Crystal	System	Theory	Remark	Bond length between adsorbate F and surface Si [angstrom]	z − z(top heavy atom of the adsorbate-free surface) [angstrom]
dimerized Si(100) (2×1) fully covered by OH/H pairs, one per dimer, with the OH groups in line along one side of the row	F atom (bonded to Si of the surface) of reacted hexafluorobutadiene (split into C4F5 (on Si) and F (on Si)), coverage 0.85 × 10¹⁴ cm⁻²	r2SCAN+rVV10	other products may be lower	1.61	-0.6